Calculated properties

Nb1 W1 (space group Pm3̄m) / RPA@r2SCAN / energy relative to the Cmmm structure: 0.86 meV/atom